Simulation summary

| Compound | Space group | System | Functional | Result |
|---|---|---|---|---|
| GeO4Si | P1 | at 6 GPa | MACE-MPA-0 (machine-learned potential) | volume per atom 12.0 A^3/atom |
| InLa2OSc | P4/mmm | - | PBEsol | volume per atom 22.8 A^3/atom |
| GeMn3Nb2 | R-3m | - | MACE-MPA-0 (machine-learned potential) | compression modulus 170 GPa |
| InSc8 | I4/mmm | - | r2SCAN-L | density of states N(E) averaged over approximately E_F ± 0.4 eV 1.657 states/eV per atom |